DFT results

Calculations on Ti on Si's site in GeSi3 in P-4m2 (an ordered alloy, on the 2g site with 2 Si + 2 Ge neighbours at a mean 2.38 Å, with the pure elements as reservoirs) with r²SCAN with HSE06 band edges (remark: not checked against measurements) yield a defect formation enthalpy with the Fermi energy at midgap of 1.78 eV and a defect charge state q (EF at midgap) of 0.00 e. Calculations on S_Se in orthorhombic germanium selenide (with the pure elements as reservoirs) with r²SCAN+rVV10 with HSE06 band edges (remark: not checked against measurements) yield a defect formation enthalpy with the Fermi energy at midgap of -0.10 eV and a defect charge state q (EF at midgap) of 0.00 e. Calculations on Pt_C in cubic diamond (carbon) (with the pure elements as reservoirs) with rev-vdW-DF2 with HSE06 band edges (remark: not converged with the cell's size; not checked against measurements) yield a defect formation enthalpy with the Fermi energy at midgap of 12.97 eV and a defect charge state q (EF at midgap) of 0.00 e. Calculations on Mo_Al in monoclinic Al7BN8 in Cm (an ordered alloy, on the 4b site with 4 N neighbours at a mean 1.90 Å, with the pure elements as reservoirs) with r²SCAN with HSE06 band edges (remark: not checked against measurements) yield a defect formation enthalpy with the Fermi energy at midgap of 4.25 eV and a defect charge state q (EF at midgap) of 1 e.